DFT results

At the r2SCAN level, Sc4Hf3O12 (P-1) shows a r2SCAN-BTE κ_l ∥ a at 300 K of 3.12 W/m-K, a b-axis lattice thermal conductivity at 300 K from the Boltzmann transport equation with r2SCAN of 2.50 W/m-K, a c-axis phonon thermal conductivity κ_ph at T = 300 K (Boltzmann transport equation, r²SCAN meta-GGA) of 2.85 W/m-K, a Λ_50 at 300 K (phonon BTE, r2SCAN) of 36.1 nm, a Tr(κ_L)/3 of the isotopically pure material at 300 K (BTE, r2SCAN functional) of 2.87 W/m-K and a four-phonon scattering rate of heat-carrying phonons normalized to their total rate at 300 K (Boltzmann equation, r2SCAN functional) of 17.0 %.
At the perturbation theory for the dielectric response (r2SCAN) level, BaBi2O6 (P-31m, #162) shows a high-frequency dielectric constant ε_∞ used in the polaron model of 3.98.
At the r2SCAN level, La3ScO6 (R-3, #148) shows a lattice contribution to the thermal conductivity at 300 K, maximized over direction (Boltzmann equation, r2SCAN functional) of 5.58 W/m-K.
According to r2SCAN+rVV10, the (110) surface of BaSe3 (P-421m) has a γ_surf of 0.6 J/m^2.
According to r2SCAN, Ho5S7(101) (C2/m, #12) has a γ_surf of 0.7 J/m^2.
At the HSE06 level, MgGa2GeN4 (Pmn2_1, #31) (temperature: 300) shows a component of the lattice thermal conductivity tensor along c at 300 K (DFT-HSE06, BTE) of 97.49 W/m-K.
At the PBE0 level, La2Si3O9 (P6_3/m, #176) shows a mean atomic volume of 15 Å3/atom.
At the r2SCAN+rVV10 level, Bi3In3Se8 (R-3m, #166) shows a magnetic moment per atom of 0.0 μ_B/atom.
At the r2SCAN level, NaMg2F5 (Cmcm, #63) shows a K_0 of 71 GPa.
At the r2SCAN+rVV10 level, Sr2P2Se6 (P2_1/c, #14) shows an E_form of -1.1 eV per atom.
According to r2SCAN, YMoN2 (P-1, #2) (temperature: 300) has a lattice contribution to the thermal conductivity at 300 K, maximized over direction (Boltzmann equation, r2SCAN functional) of 19.27 W/m-K, a Tr(κ_L)/3 of the isotopically pure material at 300 K (BTE, r2SCAN functional) of 17.13 W/m-K, a four-phonon scattering rate of heat-carrying phonons normalized to their total rate at 300 K (Boltzmann equation, r2SCAN functional) of 2.5 %, a Λ_50 at 300 K (phonon BTE, r2SCAN) of 71.7 nm, a r2SCAN-BTE κ_l ∥ a at 300 K of 19.26 W/m-K and a b-axis lattice thermal conductivity at 300 K from the Boltzmann transport equation with r2SCAN of 14.19 W/m-K.
At the r2SCAN level, langasite-type BNGS shows a lattice thermal conductivity along the most conductive direction at 300 K (r2SCAN) of 3.55 W/m-K.
At the r2SCAN level, La2InTe (Cmcm, #63) shows a mean atomic volume of 34 Å3/atom.
At the an optimally tuned hybrid (PBE-based, with a spin-orbit correction) level, AgCd2BS4 (Pmn2_1, #31) shows a calculated difference between the minimum direct gap and the fundamental gap with the optimally tuned hybrid functional of 0.00 eV.
At the r2SCAN level, CuScS2 (P3m1) shows a K_0 of 91 GPa.
At the r2SCAN+rVV10 level, ordered CuGa0.5Al0.5Te2 (I-4, #82) shows a mean atomic volume of 27 Å3/atom.